transition-state theory on ωB97M-V//r2SCAN+rVV10 run on amorphous HfO2 with 6.7 OH per nm², tris(methylcyclopentadienyl)yttrium adsorbed on a full inhibitor layer of butanethiol (bound by BuSH + OH* → C4H9S* + H2O; 3.3 per nm²), less one molecule per cell,, 1.19 nm² cell, gas at 10 Pa (remark: not checked against measurements; one patch of a glass that a learned potential made; with estimated vibrations) finished: lg θ_eq for molecular adsorption at 250 °C, with no reactions considered = -0.3
transition-state theory on r2SCAN+rVV10 run on bare TiN(100), tricarbonyl(trimethylenemethane)ruthenium adsorbed on a full inhibitor layer of benzoic acid (bound by PhCOOH → C7H5O2* + ½ H2; 5.6 per nm²), less one molecule per cell,, 1.78 nm² cell, gas at 10 Pa (remark: not checked against measurements; with estimated vibrations) finished: lg θ_eq for molecular adsorption at 250 °C, with no reactions considered = -10.4